Q: What does r2SCAN+rVV10//rev-vdW-DF2 give for CH2C(CH2)NH adsorbed on Si-terminated NiSi2(111) (remark: the same calculation in rev-vdW-DF2 missed its lab check)?
A: The ΔEf (vs. CH4(g), NH3(g), H2(g)) is 2.36 eV.

Q: What does optB88-vdW//rev-vdW-DF2 give for atomic H adsorbed on Al-terminated RuAl(100) precovered with 7.4 Al per nm² (1.07 nm² cell) (remark: the same calculation in rev-vdW-DF2 missed its lab check on clean surfaces)?
A: The formation energy with H2(g) as the reference state is -0.01 eV and the adsorption energy penalty vs. the clean surface (positive = weaker binding) is 0.24 eV.

Task: estimate the optB88-vdW//rev-vdW-DF2 result for Ir(CH2CHCH2)2/Ir(111) (remark: the same calculation in rev-vdW-DF2 missed its lab check).
Answer: E_form (ref. Ir(s), CH4(g), H2(g)) 4.60 eV

Task: estimate the RPBE//rev-vdW-DF2 result for TiCpCl adsorbed on Si-terminated C54-TiSi2(111) (remark: the same calculation in rev-vdW-DF2 missed its lab check).
Answer: formation energy relative to Ti(s), CH4(g), HCl(g) and H2(g) 4.01 eV

Q: What does r2SCAN give for a single F-for-O substitution in an amorphous oxide with cation composition In:Ga:Zn = 2:3:1 (O position, pre-defect bond distances (Å): 1.91 (Ga), 1.95 (Zn), 1.98 (Zn), 2.20 (In), EC − EF = 0, ref. ½F2 and ½O2) (remark: a learned potential made the glass; not checked against measurements; one site in one model; the ion has left its site, so it's more like an interstitial near a neutral vacancy)?
A: The E_form, charge state -1 is 0.75 eV.

Task: estimate the optB88-vdW//rev-vdW-DF2 result for MoH2Cp adsorbed on Si-terminated Mo3Si(110) (remark: the same calculation in rev-vdW-DF2 missed its lab check).
Answer: E_form (ref. Mo(s), CH4(g), H2(g)) 4.04 eV

Task: estimate the HISS result for F interstitial in low-density amorphous InGaZnO4 (4.75 g/cm³) (fluoride site at q = -1, F–In bond lengths 2.09 and 2.26 Å, Fermi level at the CBM, referenced to ½F2) (remark: a learned potential made the glass; not checked against measurements; one site in one model).
Answer: E_form, charge state -1 -4.16 eV

Q: What does rev-vdW-DF2 give for Ru(cyclo[C(C(CH3)2)CHCHC(CH3)CHCH]) adsorbed on Ru(10-11) (remark: this method missed its lab check)?
A: The E_form (ref. Ru(s), CH4(g), H2(g)) is 6.73 eV.

Task: estimate the r2SCAN result for amorphous indium gallium oxide (In:Ga = 1:2 in atomic ratio) with interstitial oxygen (at a site where it rests at charge 0 as a peroxide ion, with O bonded to Ga at 1.95 Å, In at 2.31 Å, In at 2.54 Å, and O bonded to In at 2.19 Å, In at 2.22 Å, In at 2.49 Å, Fermi level at the conduction band minimum, against ½O2) (remark: a learned potential made the glass; not checked against measurements, and a related check on crystals missed; a single hole may be bound too weakly; one site in one model).
Answer: E_form, charge state -1 -0.66 eV

Task: estimate the HISS result for interstitial H near the interface of Si3N4 on the polar faces of Al0.25Ga0.75N (5.4 Å into the amorphous Si3N4 from interface 2, the N face, (000-1), of Al0.25Ga0.75N against Si3N4, bonded to 1 N at charge +1, bonded to 1 Si at charge -1, Fermi level at the VBM of Al0.25Ga0.75N, against H2 molecules) (remark: one site in one model; not converged with the cell's size; not checked against measurements).
Answer: E_form(q = -1) 3.79 eV

Task: estimate the RPBE//rev-vdW-DF2 result for CH3N(CH)CH on Al/Ir-terminated IrAl(110) (remark: the same calculation in rev-vdW-DF2 missed its lab check).
Answer: ΔEf (vs. CH4(g), NH3(g), H2(g)) 3.98 eV

Task: estimate the optB88-vdW//rev-vdW-DF2 result for SiHCl2 adsorbed on Ni/Si-terminated NiSi(111) precovered with 2.6 Si per nm² (1.16 nm² cell) (remark: the same calculation in rev-vdW-DF2 missed its lab check on clean surfaces).
Answer: ΔEf (vs. HCl(g), SiH4(g), H2(g)) -2.44 eV and adsorption energy penalty vs. the clean surface (positive = weaker binding) 0.32 eV